Calculations on migration of the H interstitial in GaSb (gallium antimonide) (+1 charge state) with RPA+ on HSE06's orbitals yield an activation energy for 3D migration of 0.53 eV.
Calculations on migration of the Cu interstitial in GaAs (gallium(III) arsenide) (+1 charge state) with r2SCAN meta-GGA yield a migration barrier for 3D diffusion of 0.22 eV.
With r2SCAN+rVV10 on a learned potential's paths, we obtain for Te vacancy hopping in Zr$_{5}$Te$_{6}$ (P$\bar{3}$m1, #164) (path: the easiest) a diffusion barrier of 1.75 eV.
With r2SCAN meta-GGA, we obtain for migration of the Ag interstitial in ZrSiO$_{4}$ (zirconium orthosilicate) (I4$_{1}$/amd, #141) (zircon-type, +1 charge state) a [0 0 1] migration barrier of 0.02 eV and a migration barrier ΔE$_{m}$ in all three dimensions (upper limit) of 2.59 eV.